Calculated properties

- Ti-site B in amorphous Ti42Si8N50, unweighted average over sites: r2SCAN meta-GGA (remark: not checked against measurements; a learned potential made the glass; some hops don't start from their lowest state; sites were chosen for an easy hop of the host's atom) ΔE‡ for the hop into a neighboring Ti vacancy 0.51 eV
- Ti-site Nb in amorphous Ti38B25N37, unweighted average over sites: PBEsol on r²SCAN geometries (remark: not checked against measurements; a learned potential made the glass; the electronic state varies in some hops; sites were chosen for an easy hop of the host's atom) ΔE‡ for the hop into a neighboring Ti vacancy 1.65 eV, vacancy-hop activation energy relative to Ti self-diffusion (migration barrier difference minus binding energy) 0.37 eV
- Ti-site Ge in amorphous Ti38B25N37, unweighted average over sites: r2SCAN meta-GGA (remark: not checked against measurements; a learned potential made the glass; other atoms move most in some hops; some hops don't start from their lowest state; sites were chosen for an easy hop of the host's atom) ΔE‡ for the hop into a neighboring Ti vacancy 0.55 eV, vacancy-hop activation energy relative to Ti self-diffusion (migration barrier difference minus binding energy) -0.78 eV
- Ti-site Be in amorphous Ti38B25N37, unweighted average over sites: r2SCAN meta-GGA (remark: not checked against measurements; a learned potential made the glass; some hops don't start from their lowest state; sites were chosen for an easy hop of the host's atom) ΔE‡ for the hop into a neighboring Ti vacancy 0.21 eV